Simulation summary

## Ti$_{2}$NbVSe$_{8}$ (space group Pmmm, orthorhombic)
DFT-PBEsol results
net magnetic moment μ: 0.08 μB/atom

## Ba3CoO4F (space group I4/mcm)
PBE+U results
net magnetic moment μ: 0.00 μB/atom

## L21 Co$_{2}$FeSi
DFT-PBEsol results
net magnetic moment μ: 1.34 μB/atom
experiment: saturation moment per atom = 1.49 μB (at 4.2 or 5 K)

## Li$_{2}$MnF$_{6}$ (space group P$\bar{3}$m1, trigonal)
HSE03 results
net magnetic moment μ: 0.33 μB/atom